a collision-limit estimate on CCSD(T)//PBE0-D3(BJ) with Lindemann falloff gives the gas-phase reaction Al(C2H5)2(MeCp) → Al(C2H5)(MeCp)(CH2) + CH3 (remark: not checked against measurements) a log10 of an upper bound on the rate constant in s⁻¹ (300 °C, in 100 Pa of N2) of -11.7.